According to r2SCAN+rVV10, cubic Gd$_{4}$Sb$_{3}$ (space group I$\bar{4}$3d) has a G-modulus of 37 GPa and an E of 95 GPa.

At the r2SCAN+rVV10 level, trigonal ZnHfN$_{2}$ (space group P3m1) shows a G-modulus of 93 GPa and an E of 242 GPa.

According to DFT (PBEsol), orthorhombic V$_{8}$Si$_{3}$Te$_{7}$ (space group Amm2) has a G-modulus of 16 GPa and an E of 41 GPa.

According to r2SCAN+rVV10, trigonal Ca$_{2}$Tb$_{2}$Se$_{5}$ (space group P$\bar{3}$m1) has a G-modulus of 20 GPa and an E of 52 GPa.

At the r2SCAN meta-GGA level, orthorhombic Ba$_{6}$Zn$_{2}$MnHfMo$_{2}$O$_{18}$ (space group Immm) shows a G-modulus of 68 GPa and an E of 177 GPa.

According to r2SCAN+rVV10, trigonal K$_{2}$Pt$_{2}$In (space group P$\bar{3}$m1) has a G-modulus of 8 GPa and an E of 22 GPa.

According to r2SCAN+rVV10, tetragonal ordered Cs$_{0.5}$Rb$_{0.5}$ScO$_{2}$ (space group P4mm) has a G-modulus of 28 GPa and an E of 72 GPa.

According to r2SCAN meta-GGA, orthorhombic NaOH·H$_{2}$O (space group Pbca) has a G-modulus of 8 GPa and an E of 21 GPa.

According to r2SCAN+rVV10, Sc5O7 (space group C2/m) has a G-modulus of 98 GPa and an E of 251 GPa.

At the r2SCAN meta-GGA level, Mg6HfO8 (space group Fm-3m) shows a G-modulus of 100 GPa and an E of 241 GPa.

According to r2SCAN meta-GGA, hexagonal HgWS$_{2}$ (space group P$\bar{6}$m2) has a G-modulus of 20 GPa and an E of 51 GPa.

At the r2SCAN meta-GGA level, orthorhombic ScIn$_{2}$GaO$_{6}$ (space group Pna2$_{1}$) shows a G-modulus of 60 GPa and an E of 160 GPa.

At the r2SCAN meta-GGA level, cubic Li$_{3}$Pr$_{3}$W$_{2}$O$_{12}$ (space group Ia$\bar{3}$d) shows a G-modulus of 72 GPa and an E of 183 GPa.

At the r2SCAN+rVV10 level, tetragonal SrPbS$_{2}$ (space group P4/mmm) shows a G-modulus of 32 GPa and an E of 81 GPa.

At the r2SCAN meta-GGA level, tetragonal Ta$_{2}$Os$_{4}$IrGeB$_{2}$ (space group P4/mbm) shows a G-modulus of 164 GPa and an E of 422 GPa.

At the r2SCAN+U level, orthorhombic VO (space group Cmcm) shows a G-modulus of 109 GPa and an E of 272 GPa.